HSE06 hybrid DFT run on monoclinic HfO2 (P21/c), Mg on Hf's site next to W on Hf's site, charge -1, spin 1/2, about C1 symmetry, nucleus: O with 1 W at 1.93 Å and 2 Hf at 2.13 to 2.17 Å, 1.93 Å from the atom with the most spin finished: smallest-magnitude principal value of the ¹⁷O hyperfine tensor = 6.52 MHz, intermediate-magnitude principal value of the ¹⁷O hyperfine tensor = -7.73 MHz, ¹⁷O principal hyperfine coupling constant (largest in magnitude) = 10.8 MHz, A_iso^core(¹⁷O) = 1.03 MHz
HSE06 at r²SCAN's lattice run on cubic C (Fd-3m, no. 227), N interstitial defect, charge 0, C2v symmetry, local vibrational mode: the 2nd highest of 2 finished: harm. freq. = 1498 1/cm
HSE06 hybrid DFT run on amorphous Al2O3 on amorphous InGaZn4O7, O atom (bonded to 1 Zn at 2.04 Å and 2 In at 2.11 to 2.16 Å; 2.8 Å from the defect's centre; 2.6 Å into the amorphous InGaZn4O7 from the interface) at interstitial O (charge -2; 2.2 Å into the amorphous InGaZn4O7 from the interface) in a stack (remark: one small model of the interface; includes a wider rearrangement of the stack) finished: ground-state O partial charge from intrinsic atomic orbitals = -1.00 e
r²SCAN+rVV10 run on t-phase Hf0.5Zr0.5O2 (space group P42/nmc) with 12.5 cation% Sc and 6.25 cation% Mo, fully relaxed, single Hf13Zr13Sc4Mo2O64 SQS (remark: not checked against measurements) finished: calculated VBM–CBM gap (counting any defect levels) = 2.6 eV
RPBE//rev-vdW-DF2 run on SiHI2(ads) → SiI2(ads) + H(ads) on Mo3Si(110) (Si termination, Si precoverage 11.8 nm⁻²), simulation cell of 1.35 nm² in the surface plane finished: activation energy (E_a) relative to the adsorbed reactant state = 0.71 eV, transition-state destabilization relative to the clean surface, both energies referenced to the gas (positive = less stable) = 0.89 eV
r2SCAN meta-GGA run on cubic Y2O3 (Ia-3, no. 206), Ge–Ge defect pair (Ge_Y–Ge_Y), defect charge +2, Y site with CN = 6, host d(Y–O) = 2.25–2.33 Å (remark: such values missed their lab check, which had only other elements) finished: yttrium 3d initial-state core-level shift (CLS) in binding energy with respect to the pristine crystal, for the one atom with the lower value among 2 inequivalent types 3.1 Å from the center of the defect = 0.60 eV, initial-state Y 3d core-level shift (CLS, binding-energy scale) from pristine bulk for one atom in the shell 3.1 Å from the defect center, higher in value of the shell's 2 site classes = 0.89 eV, initial-state chemical shift of the yttrium 3d binding energy for one atom 4.7 Å from the centre of the defect, referenced to the perfect lattice = 0.30 eV, initial-state chemical shift of the yttrium 3d binding energy for one atom 5.4 Å from the centre of the defect, referenced to the perfect lattice = 0.19 eV
PBEsol on r²SCAN geometries run on hexagonal TaN (P-6m2, no. 187), Na diffusion by exchange with a vacancy, substitutional on the Ta site, paired with a Ta vacancy, chemical potentials limited by the elemental phases or spontaneous vacancy formation, competing compounds neglected (remark: the same calculation in r2SCAN missed its lab check; a structure wasn't relaxed in its final electronic state; diffusion in real samples may be far faster) finished: Ta-rich activation energy for diffusion via equilibrium vacancies = 5.88 eV, N-rich activation energy for diffusion via equilibrium vacancies = 3.22 eV
DFT (PBEsol) run on 2×1-reconstructed (100) face of silicon with one hydrogen atom chemisorbed on every dimer atom, band of the N-C stretch of CH2 bonded to C and N (mixed with the N-C stretch of CH3 bonded to N; the higher in wavenumber of 2 such; 3 modes per cell) at the reacting site after the step Si-H* + Hf(NEtMe)4 → Si-Hf(NEtMe)3* + HNEtMe, lateral cell size 1.2 nm² (remark: the product may have lower forms) finished: d_avg of the bonds involved in the stretching mode = 1.449 Å